We ran rev-vdW-DF2 on a 3-layer-thick H-MoTe2 film stacked AbA-CaC-AbA (stacking sequence read from the bottom up, capital letters denote anions) (remark: not checked against measurements; sensitive to the choice of valence shells) and found that its interlayer adhesion energy per interface is 22.70 meV/Å².